DFT results

Within MACE-MPA-0 (machine-learned potential), Ag4RhCu [I422] is found to have a lowest optical phonon at the zone centre (negative if imaginary) of 46.84 cm⁻¹.

Within PET-MAD-S 1.6 (machine-learned potential), zirconium dialuminide (ZrAl2) [P6/mmm] (-3% uniaxial deformation along [1-100]) is found to have a lowest optical phonon at the zone centre (negative if imaginary) of 137.5 cm⁻¹.

zirconium(IV) sulfide (ZrS2) [P63mc] was studied in r2SCAN+D3(BJ), where its lowest optical phonon at the zone centre (negative if imaginary) equals 24.10 cm⁻¹.

Within r2SCAN, Sc4GeSe2P [P2/m] is found to have a lowest optical phonon at the zone centre (negative if imaginary) of 112.3 cm⁻¹.

beta-gallium(II) selenide [P63/mmc] (uniaxially strained by +1.5% along [1-100], zero transverse strain) was studied in rVV10, where its lowest optical phonon at the zone centre (negative if imaginary) equals 16.67 cm⁻¹.

Li3Ti3Ir3SnSi2 [Imm2] (+2.25% biaxial (100) strain at constant perpendicular cell length) was studied in HSE06, where its lowest optical phonon at the zone centre (negative if imaginary) equals 99.29 cm⁻¹.

Ba2CaB2Se4O2 [P-1] was studied in SevenNet-0+D3(BJ) (machine-learned potential), where its lowest optical phonon at the zone centre (negative if imaginary) equals 39.77 cm⁻¹.

HgZn4SeTe4 [Cm] was studied in HSE06, where its lowest optical phonon at the zone centre (negative if imaginary) equals 29.62 cm⁻¹.